Simulation summary

Calculations on TaVAl6 in P4/mmm with M06-SX yield a density of states within about 0.4 eV of the Fermi energy of 0.089 states/eV per atom.
With HSE, we obtain for the V_Sn^{×} defect (site 3 of 6) in Sn2GeSi in Pm (24-atom supercell) (remark: doubtful) a density of states within about 0.4 eV of the Fermi energy of 0.144 states/eV per atom.
Calculations on a neutral Ti vacancy (13-fold site) in Ti6PtGe2 in P-62m (27-atom cell) with r2SCAN+SOC yield a density of states within about 0.4 eV of the Fermi energy of 1.040 states/eV per atom.
With MS0, we obtain for the Nb_Ta defect (next to 13 Ta and 1 Te) in a sheet of Ta5Te2 (sublattice concentration 1/20) a density of states within about 0.4 eV of the Fermi energy of 0.719 states/eV per atom.
Calculations on BaPdSn in P213 with r²SCAN yield a density of states within about 0.4 eV of the Fermi energy of 0.332 states/eV per atom.
With r²SCAN, we obtain for Mg2ZnIn8 in P4/mmm a density of states within about 0.4 eV of the Fermi energy of 0.412 states/eV per atom.
Calculations on LaAl2Si2 in I4/mmm with r²SCAN yield a density of states within about 0.4 eV of the Fermi energy of 0.472 states/eV per atom.
With DFT-LDA, we obtain for the W_Mo defect (site 1 of 2) in Mo2Ir3Co3 in P-6m2 (sublattice concentration 1/6) a density of states within about 0.4 eV of the Fermi energy of 0.894 states/eV per atom, a near-EF spin polarization of 1.67 %, a cell spin magnetic moment of 3.169 Bohr magnetons and a maximum local spin moment of 0.391 Bohr magnetons.